First-principles data

| crystal | space group | theory | remark | energy of formation [eV/atom] |
|---|---|---|---|---|
| Bi₂Au₂Sn | #156 | PBEsol | doubtful: it relaxed to a cell whose proportions differ from the given one's by over 8% | 0.01 |
| VMo₂Se₆ | #162 | r²SCAN | doubtful: it includes the strain energy of another functional's geometry | -0.60 |
| Au₅Al₃ | #65 | PBEsol | - | -0.30 |
| CdGeS₂ | #123 | PBEsol | - | -0.40 |
| FeMnPt₄Ni₄ | #99 | PET-OMat-S (machine-learned potential) | not the ground state | -0.15 |
| HgPb3S3Se | R3m | WC | doubtful: it includes the strain energy of another functional's geometry | -0.51 |
| Co₄ZnGaN₂ | #187 | PET-OMat-S (machine-learned potential) | - | -0.04 |
| Ce₂AgAuGe₂ | #156 | r²SCAN | - | -0.79 |
| FeAu7 | I4/mmm | PBEsol | - | 0.11 |
| Pt4NiCd | P4/mmm | PBEsol | - | -0.12 |
| Hf₄WS₄Se₆ | #156 | vdW-DF-cx | doubtful: it includes the strain energy of another functional's geometry | -1.31 |
| Nb6CoPt | Pm-3 | LDA | doubtful: it includes the strain energy of another functional's geometry | -0.21 |